Calculated properties

polar orthorhombic (Pca21) HfO2 with La on 6.25% of the cation sites and compensating vacancies on 1.56% of the O sites, (001)-oriented film at +1% epitaxial strain, biaxial, one Hf30La2O63 special quasirandom structure, uniform switching through the Pbcm phase, oxygen ions passing through the cation planes by r2SCAN+rVV10 (remark: not checked against measurements) -> switching barrier 157.9 meV per formula unit, energy of the reversed state relative to the start, with the dopants left in place 6.4 meV per formula unit, spontaneous polarization (half the charge switched along c) 67.6 μC/cm²
V_O near the a-La2O3/a-SiO2 interface, z = 1.5 Å into a-La2O3 (z = 0 at interface 2), bonding neighbors: 4 La by HSE06 (remark: one site in one model; the defect moves or rebonds away from this site; this method missed its lab check) -> isotropic La-139 hyperfine coupling of the atom with the most spin (charge state -1) 263.0 MHz
zinc-blende GaAs in F-43m, Be on Ga's site next to Se on As's site, charge 0 by r2SCAN (remark: such values missed their lab check, which had only other elements; one k-point can split like atoms by about 0.3 eV) -> initial-state Ga 2p binding-energy shift from the perfect crystal (mean over 3 atoms 3.2 Å from the defect's centre) 0.40 eV, initial-state Ga 2p binding-energy shift from the perfect crystal (mean over 5 atoms 4.1 Å from the defect's centre) -0.04 eV, initial-state Ga 2p binding-energy shift from the perfect crystal (mean over 3 atoms 4.9 Å from the defect's centre) -0.06 eV
amorphous In-Ga-Zn-O (In:Ga:Zn = 5:1:6), In atom (neighbours O at 2.08, 2.11, 2.14, 2.17 and 2.20 Å; nearest metal Zn at 3.06 Å; 4.86 Å from the defect) at an O vacancy with one H 2.7 Å away (charge 0; as H on metal; the missing O was bonded to 2 In and 2 Zn; the metals nearest to the vacant site are In at 2.0 Å, Zn at 2.0 Å, In at 2.2 Å, Zn at 2.7 Å and Ga at 3.6 Å) by LAK on r2SCAN geometries (remark: not checked against measurements; a learned potential made the glass; the isotropic part lacks core polarization; this form is never the stable one in HSE06) -> isotropic ¹¹⁵In hyperfine coupling 23.3 MHz, principal ¹¹⁵In hyperfine value (smallest in size) 22.1 MHz, principal ¹¹⁵In hyperfine value (middle in size) 22.2 MHz, principal ¹¹⁵In hyperfine value (largest in size) 25.5 MHz
gas-phase dissociation SbCl2(OtBu) → SbCl2 + OtBu by CCSD(T)//ωB97X-D3(BJ) (remark: not checked against measurements) -> bond dissociation energy at 0 K 3.26 eV
β-Ga2O3 in C2/m, Ca on Ga's site next to a vacancy of O, on the Ga site with 4 O neighbours at a mean 1.84 Å and the O site with 3 Ga neighbours at a mean 1.91 Å, net spin 2 μB at charge +3 and 1 μB at charge +2 by DD-r2SCAN (remark: such values missed their lab check) -> vertical emission energy if radiative (electron capture at charge +3) 2.92 eV
bare Mo(110), band of the bend of CH bonded to two C and two Mo (the 7th highest in wavenumber of 7 such; 3 modes per cell) at the reacting site before the step C5H5* → C5H4* + H* (earlier: Cp is adsorbed alone), 1.1 nm² cell by r2SCAN+rVV10 (remark: such values missed their lab check in r2SCAN+rVV10) -> harmonic wavenumber of the band's lowest mode 755 cm-1, harmonic wavenumber of the band's highest mode 791 cm-1
hydroxylated (0001) slab of hexagonal La2O3 (OH coverage: 10.0 nm⁻²), Cl atom (in AlCl2; bonded to Al; accepting an H bond from O; one of 2 alike) of the adsorbed product of the step O-H* + AlCl3 → O-AlCl2* + HCl, coverage = 0.83/nm2 by r2SCAN ΔSCF on r2SCAN+rVV10 geometries (remark: not checked against measurements; one of several forms of this termination; the surface is metastable, as it has a lower form; the product may have lower forms; a little less sure, as it converged slowly) -> core-level Cl 2p3/2 binding-energy shift (relative to Cl bonded to Al in gaseous AlCl3) -3.41 eV, final-state (screening) part of the Cl 2p3/2 shift (relative to Cl bonded to Al in gaseous AlCl3) -1.08 eV
amorphous In-Ga-Zn-O (In:Ga:Zn = 10:1:1), In atom (bonded to 6 O at 2.12 to 2.27 Å), no defects, quench #6 by r2SCAN (remark: such values missed their lab check, which had only other elements; a learned potential made the glass) -> quadrupole coupling C_Q of ¹¹⁵In 184 MHz, field-gradient asymmetry η 0.64
ScAl in Pm-3m, free-standing 1.18 nm thick (100) film, 7 atomic layers, both faces Al-terminated, 300 K, current along [011] by PBEsol on rescaled r2SCAN geometries (remark: not checked against measurements) -> ballistic conductance per width 6.10 G₀/nm, ballistic conductance per cross-sectional area 0.404 ×10¹⁵ S/m², ratio to the bulk's ballistic conductance per area 1.06, ratio to the bulk's conductivity (at the same constant relaxation time) 1.08
hydroxylated α-Al2O3(0001), with 15.3 bridging OH per nm², band of the bend of OH bonded to two Al (the 2nd highest in wavenumber of 3 such; one mode per cell) at the reacting site after the step O-H* + SiPh(OMe)3 → O-SiPh(OMe)2* + MeOH, 1.4 nm² cell by r2SCAN+rVV10 (remark: such values missed their lab check in r2SCAN+rVV10; the product may have lower forms) -> harmonic wavenumber 896 cm-1
the product complex of the gas-phase ligand exchange WBr5 + Al(CH3)2Cl → WBr4Cl + Al(CH3)2Br, doublet by r2SCAN-D4//ωB97X-D3(BJ) (remark: not checked against measurements; strong spin-orbit coupling is left out) -> enthalpy at 298 K relative to the separated reactants -88.9 kJ/mol
Nb grain-boundary diffusion in fcc Rh along the Σ5 (210)[001] symmetric tilt boundary by RPBE (remark: the same calculation in r2SCAN missed its lab check) -> energy of the substitutional Nb above the most stable state of Nb there 0.00 eV, energy of the pair of substitutional Nb and a vacancy on Rh sites above the most stable state of Nb there 0.89 eV, energy of the Nb interstitial or interstitialcy above the most stable state of Nb there 0.95 eV
Nb at the Σ13 (31-40) symmetric tilt grain boundary about [0001] in hcp Ru, Ru substitutional site, 2.5 Å off the boundary plane, 1 solute/0.83 nm² by r2SCAN (remark: this method missed its lab check) -> segregation energy from a substitutional site in bulk Ru (negative if bound) -0.56 eV
zincblende SiGe, Ni-for-Si substitution, an ordered alloy, charge -2, spin 1, about C3v symmetry, nucleus: Ge with 4 Si at 2.40 to 2.41 Å, 6.05 Å from the atom with the most spin, mean of 6 alike by DD-PBE0 on HSE06 geometries -> net spin on the atom (in its Voronoi cell) 0.023 electrons
MgZnSe2 in P-4m2, Rh-for-Zn substitution, ordered alloy by DD-RSH-CAM (remark: less sure for a partly filled d or f shell) -> transition level above valence band (+1/0) 0.48 eV, transition level below conduction band (+1/0) 3.27 eV, transition level above valence band (0/-1) 2.64 eV, transition level below conduction band (0/-1) 1.11 eV